tetragonal CdZnP4 in P41, #76
functional: HSE
calculated bandgap energy: 2.13 eV

cubic Cu3WO6 in Pa-3, #205
functional: HSE
calculated minimum direct band gap: 3.42 eV

trigonal Cs2PrTe2Br in P-3m1, #164
functional: r²SCAN+rVV10
enthalpy of formation: -1.79 eV/atom

RbAgTe in P-1
functional: derived from HSE06, and from the study of doping limits (r²SCAN+rVV10, against HSE06's band edges)
separation of the n-type and p-type Fermi-level pinning energies: 0.95 eV

tetragonal Fe4Pt3Au(213) in I4/mmm, #139
functional: r²SCAN
surface energy σ: 1.97 J/m^2

BiRe2O6 in C2/c
functional: r²SCAN
modulus of rigidity (G): 95 GPa
modulus of elasticity in tension: 239 GPa

orthorhombic TlCo3O6 in Cmcm, #63
functional: r²SCAN
enthalpy of formation: -1.18 eV/atom

tetragonal HfRu2Si2 in I4/mmm, #139
functional: r²SCAN
calculated bandgap energy: 0.00 eV

YAsO4 in P4/nbm
functional: derived from a search for surface states (r²SCAN)
semilocal Eg(surface)/Eg(bulk): 100 %

TiRhSi in Pnma, neutral Ti vacancy
functional: r²SCAN
change in total supercell magnetisation on introducing a vacancy: 0.00 μ_B

hexagonal Ti9Cd2Tl2Al2C5 in P-6m2, #187
functional: r²SCAN+rVV10
enthalpy of formation: -0.70 eV/atom

triclinic Er6PtCl10 in P-1, #2
functional: r²SCAN+rVV10
volume per atom: 26.5 Å3/atom